Calculated properties

crystal & symmetry & system & functional & remark & result \\
\hline
GaB2As3 & Imm2 & +1% biaxial strain in the (001) plane & GW (G0W0 from PBEsol) & - & computed band gap 1.07 eV \\
TaNbN$_2$ & C2 & ε_[100] = -2.4%, uniaxial & DFT-PBE & - & volume 10.8 Å³ per atom \\
In2GaAlO6 & P-6m2 & +1.6% uniaxial strain along [0001] & DFT-PBE & doubtful & hole mass (harmonic mean over directions) 2.048 m_e \\
Al$_3$As$_2$Sb & C222 & - & revTPSS & doubtful: it includes the strain energy of another functional's geometry & energy relative to the I-4m2 order -0.622 meV/atom \\
Ru$_5$Cu$_2$Al$_3$ & P2/m & - & DFT-PBEsol & - & volume 12.9 Å³ per atom \\
Ca$_2$TiCrO$_6$ & P4/mmm & - & PW91 & - & magnetic moment 0.20 μB per atom \\
rhombohedral BiAlO$_3$ & - & - & HSE06+D3(BJ) & - & computed band gap 4.17 eV \\
CoNi$_3$B$_2$ & Fmm2 & biaxially strained by +1.5% in the (001) plane & DFT-PBEsol & - & magnetic moment 0.16 μB per atom \\
PbGeC$_2$ & P$\bar{4}$m2 & ε_[110] = +2%, uniaxial & PBE+D3 & - & energy relative to the unstrained cell 3.265 meV/atom; uniaxial stress, positive in tension 3.531 GPa \\
SnS & - & 2D sheet & DFT-PBE & - & electron affinity 3.16 eV \\
BaO$_2$ & Pnma & - & PBE0@PBE & - & computed band gap 6.06 eV \\
HfSn2SSe5 & - & sheet, -0.75% biaxial strain in its plane & MACE-MPA-0 (machine-learned potential) & - & energy relative to the unstrained cell 1.101 meV/atom; mean in-plane stress, positive in tension -0.564 N/m \\
Sc$_2$InAl$_2$N$_5$ & R$\bar{3}$m & - & DFT-PBE & - & formation energy -1.10 eV per atom \\
PbLa$_2$TiO$_6$ & R$\bar{3}$ & - & MACE-MPA-0 (machine-learned potential) & - & elastic constant C44 30.27 GPa; Poisson's ratio (Hill average) 0.322; longitudinal speed of sound in a polycrystal 4.678 km/s; transverse speed of sound in a polycrystal 2.399 km/s; elastic Debye temperature 321.9 K \\
MoReS$_4$ & P$\bar{3}$m1 & - & PBE+D3(BJ) & - & formation energy -0.71 eV per atom \\
C14 Be$_2$Cr & - & biaxially strained by -2.4% in the (10$\bar{1}$0) plane & DFT-PBEsol & doubtful & computed band gap 0.00 eV \\